Simulation summary

PET-MAD-S 1.6 (machine-learned potential) gives Zr2In2N in R-3m (remark: without LO-TO splitting) a highest optical phonon frequency at Γ of 467 cm-1. DFT (PBEsol) predicts that CuGa2Ti2Zr in I4/mmm (remark: without LO-TO splitting) has a highest optical phonon frequency at Γ of 299 cm-1. BEEF-vdW gives AlCr in Pm-3m (remark: not the ground state; without LO-TO splitting) a highest optical phonon frequency at Γ of 322 cm-1. DFT (r2SCAN) predicts that MnPb in P2_13 (remark: without LO-TO splitting) has a highest optical phonon frequency at Γ of 143 cm-1.